Calculated properties

bare hexagonal La<sub>2</sub>O<sub>3</sub>(0001) surface, intact adsorbed acetylacetone (enol), coverage 0.83 per nm² by r2SCAN on r2SCAN+rVV10 geometries (remark: at best metastable, as a reacted form is lower) → adsorbate-induced vacuum level shift relative to the adsorbate-free surface 0.12 eV
HfO<sub>2</sub>(-111) (monoclinic, fluorinated, F coverage 18.3 nm⁻²), intact adsorbed SiH2(NHtBu)2, coverage 0.76 per nm² by r2SCAN on r2SCAN+rVV10 geometries (remark: the surface is metastable, as it has a lower form; a bond of the surface opens) → adsorbate-induced vacuum level shift relative to the adsorbate-free surface -0.72 eV
amorphous SiO<sub>2</sub> after drying, with 1.4 free OH/nm² and exposed, strained Si centers, intact adsorbed SiH2(NEt2)2, coverage 0.69 per nm² by r2SCAN on r2SCAN+rVV10 geometries (remark: one small patch, and a learned potential made the glass; the surface is metastable, as it has a lower form; at best metastable, as a reacted form is lower) → adsorbate-induced vacuum level shift relative to the adsorbate-free surface -1.26 eV
α-Al<sub>2</sub>O<sub>3</sub> (0001) (hydroxylated, bridging OH: 15.3 nm⁻²), adsorbed product of the step Fe(CO)5 → Fe(CO)4* + CO, coverage 0.73 per nm² by r2SCAN on r2SCAN+rVV10 geometries (remark: the product may have lower forms) → adsorbate-induced vacuum level shift relative to the adsorbate-free surface 1.05 eV
pristine (101) facet of anatase TiO<sub>2</sub>, intact adsorbed CHF3, coverage 0.86 per nm² by r2SCAN on r2SCAN+rVV10 geometries → adsorbate-induced vacuum level shift relative to the adsorbate-free surface 0.10 eV
clean (10-10) surface of AlN, intact adsorbed N2H4, coverage 1.08 per nm² by r2SCAN on r2SCAN+rVV10 geometries → adsorbate-induced vacuum level shift relative to the adsorbate-free surface -1.37 eV
hydroxylated monoclinic ZrO2(-111), with 4.5 bridging OH per nm², intact adsorbed MeSH, coverage 0.75 per nm² by r2SCAN on r2SCAN+rVV10 geometries (remark: at best metastable, as a reacted form is lower) → adsorbate-induced vacuum level shift relative to the adsorbate-free surface -0.26 eV